First-principles data

Within vdW-DF2, Na2LaBiTe4 (space group P2/m) (remark: doubtful) is found to have a direction-averaged hole mass mh (harmonic mean) of 0.404 m_0.

MgWF6 (space group Fm-3m) was studied in MS-PBEl, where its formation energy per atom equals -2.52 eV/atom.

TlAt (space group Fm-3m) was studied in DFT (r2SCAN), where its theoretical band gap Eg equals 2.01 eV.

Within hybrid DFT (HSE06), Cu6Zn2N (space group Fm-3m) (remark: without LO-TO splitting) is found to have a highest phonon wavenumber at q = 0 (without LO–TO splitting) of 500 cm⁻¹.

Within DFT (PBEsol), LiGaS2 (space group I-42d) is found to have a direction-averaged hole mass mh (harmonic mean) of 0.582 m_0, a polycrystalline shear modulus in the Voigt-Reuss-Hill approximation of 21.60 GPa, a Hill Young's modulus EH of 56.19 GPa, a stiffness matrix element C11 of 66.18 GPa and a stiffness matrix element C12 of 30.61 GPa.

AlBAs2 (space group R3m) (-1% uniaxial strain along [1-100]) was studied in DFT (r2SCAN), where its average volume per atom equals 18.2 A^3/atom.

Within DFT (PBEsol), BeZn4SeTe4 (space group R3m) is found to have a direction-averaged hole mass mh (harmonic mean) of 0.235 m_0, a polycrystalline shear modulus in the Voigt-Reuss-Hill approximation of 26.99 GPa, a Hill Young's modulus EH of 69.47 GPa, a stiffness matrix element C11 of 94.65 GPa and a stiffness matrix element C12 of 35.66 GPa.

W2Ta2C3 (space group C2/m) was studied in hybrid DFT (HSE06), where its formation energy per atom equals -0.38 eV/atom.

HfNb3C4 (space group Pm-3m) was studied in DFT-LDA, where its density of states within about 0.2 eV of the Fermi energy equals 0.309 states/eV per atom.

Ba4Sr2Se3Te3 (space group P-1) was studied in r²SCAN+rVV10, where its average volume per atom equals 37.5 A^3/atom.

Within HISS, MgNi2Al (space group P4/mmm) is found to have a min. optical phonon freq. at Γ (imag. as negative) of 165.4 cm⁻¹.

Within DFT (PBEsol), BaSrV2O7 (space group C2) is found to have a static relative permittivity of 9.8.

Sc4PbGe3 (space group Cm) was studied in DFT (PBEsol), where its average volume per atom equals 20.1 A^3/atom.

Within Hartree-Fock+SOC, ZnHgSTe (space group Pmm2) is found to have a theoretical direct band gap of 5.740 eV.

Mg4HgSTe4 (space group R3m) was studied in DFT-LDA, where its direction-averaged hole mass mh (harmonic mean) equals 0.213 m_0.

Within hybrid DFT (HSE06), InCu4Sn (space group F-43m) (on the lattice of AgCu4Sn) is found to have a theoretical band gap Eg of 0.00 eV.

AlVO4 (space group P2/c) was studied in DFT (PBEsol) (remark: without LO-TO splitting), where its highest phonon wavenumber at q = 0 (without LO–TO splitting) equals 835 cm⁻¹.

alpha′-Ag3In (-0.5% uniaxial strain along [111]) was studied in PET-OMAD-S (machine-learned potential) (remark: without LO-TO splitting), where its highest phonon wavenumber at q = 0 (without LO–TO splitting) equals 158 cm⁻¹.

Ti2Ru6B (space group Fm-3m) was studied in SevenNet-0 (machine-learned potential) (remark: without LO-TO splitting), where its highest phonon wavenumber at q = 0 (without LO–TO splitting) equals 525 cm⁻¹.

In4GeSb2Se (space group I-42m) was studied in DFT-LDA, where its theoretical band gap Eg equals 0.00 eV.

Within r²SCAN+SOC, LiCuC2 (space group P4/mmm) is found to have a formation energy per atom of 0.22 eV/atom.

Within PET-OMAD-S (machine-learned potential), ordered Sc0.5Al0.5N (space group Amm2) is found to have a formation energy per atom of -1.61 eV/atom.

Within DFT-LDA, TiCu2 (space group Fd-3m) is found to have a magnetic moment per atom of 0.49 μ_B/atom.

Sr2AsCl (space group R-3m) (+1% biaxial strain in the (0001) plane) was studied in DFT (r2SCAN), where its static relative permittivity equals 13.4.